DFT results

GFN1-xTB (tight binding) gives neutral Si on the Ge site (Si_Ge) (site 1 of 3) in ordered Ge₀.₃₇₅Si₀.₆₂₅ in R3m, #160 (32-site supercell) a calculated widest gap near the Fermi level of 0.347 eV and a calculated gap between filled and empty levels of 0.347 eV.
r2SCAN meta-GGA predicts that Te-site I (I_Te) (site 2 of 2) in ordered GeTe₀.₅Se₀.₅ in R3m, #160 (site fraction 1/8) has a calculated widest gap near the Fermi level of 0.399 eV and a calculated gap between filled and empty levels of 0.000 eV.
Experimentally, undoped SiO2 (amorphous, fused silica) has a band gap of 9.0 eV (298 K). DFT (PBE) gives a neutral missing Si atom (V_Si) in α-cristobalite SiO₂ (24-site supercell) a calculated widest gap near the Fermi level of 3.872 eV and a calculated gap between filled and empty levels of 0.741 eV.
optB88-vdW gives Y2ScAlN4 in R-3m a calculated widest gap near the Fermi level of 0.284 eV and a calculated gap between filled and empty levels of 0.284 eV.
DFT (PBE) predicts that ordered W₀.₅Mo₀.₅S₀.₅Te₁.₅ in P3m1, #156 has a calculated widest gap near the Fermi level of 0.227 eV and a calculated gap between filled and empty levels of 0.227 eV.
PBE0@PBE predicts that Si-site Bi (Bi_Si) in ordered MgGe₀.₅Si₀.₅N₂ in Pc, #7 (site fraction 1/4) has a calculated widest gap near the Fermi level of 1.785 eV, a calculated gap between filled and empty levels of 1.623 eV, a net spin moment of the cell of 0.999 μB and a largest spin moment on one atom of 0.114 μB.
DFT (PBEsol) gives Nb-site Ti (Ti_Nb) in ordered LiTa₀.₅Nb₀.₅O₃ in R3, #146 (site fraction 1/4) a calculated widest gap near the Fermi level of 3.399 eV and a calculated gap between filled and empty levels of 0.000 eV.
PBE0@PBE predicts that Al-site Ga (Ga_Al) in AlBNP in P3m1, #156 (site fraction 1/9) has a calculated widest gap near the Fermi level of 1.791 eV and a calculated gap between filled and empty levels of 1.791 eV.
r2SCAN+rVV10 gives O-site F (F_O) (next to 1 Ga and 2 Ge) in Ga₂Al₂GeO₈ in C2/m, #12 (site fraction 1/16) a calculated widest gap near the Fermi level of 3.210 eV and a calculated gap between filled and empty levels of 0.000 eV.
DFT (PBE) predicts that fluorite-type BaCl₂ has a calculated widest gap near the Fermi level of 5.464 eV and a calculated gap between filled and empty levels of 5.464 eV.
HSE06 hybrid DFT gives a neutral missing W atom (V_W) (next to 5 S and 1 Se) in a sheet of W₃S₅Se (27-site supercell) a calculated widest gap near the Fermi level of 0.961 eV and a calculated gap between filled and empty levels of 0.535 eV.
HSE06 hybrid DFT gives TiSiC₂ in R3m, #160 ((0001) biaxial strain ε∥ = -1%, ordered-cell indexing) a calculated widest gap near the Fermi level of 2.153 eV and a calculated gap between filled and empty levels of 2.153 eV.
HSE03 gives a neutral missing As atom (V_As) (site 3 of 3) in Al₇P₄As₃ in R3m, #160 (42-site supercell) a calculated widest gap near the Fermi level of 0.673 eV and a calculated gap between filled and empty levels of 0.000 eV.
Measurements on undoped ZnSe0.5Te0.5 (alloy, F-43m) find a band gap of 2.3 eV. HSE06 hybrid DFT gives a neutral Te interstitial (Teᵢ) in ordered ZnSe₀.₅Te₀.₅ in P3m1, #156 (36-site supercell) a calculated widest gap near the Fermi level of 1.224 eV and a calculated gap between filled and empty levels of 1.224 eV.
mBJ predicts that neutral Si on the Sn site (Si_Sn) (8-fold site) in ordered Sn₀.₅Ge₀.₂₅Si₀.₂₅O₂ in I4̄, #82 (24-site supercell) has a calculated widest gap near the Fermi level of 2.722 eV and a calculated gap between filled and empty levels of 2.722 eV.
DFT (PBEsol) predicts that a neutral missing Si atom (V_Si) in In₂Si₂O₇ in C2/m, #12 (33-site supercell) has a calculated widest gap near the Fermi level of 1.382 eV and a calculated gap between filled and empty levels of 0.076 eV.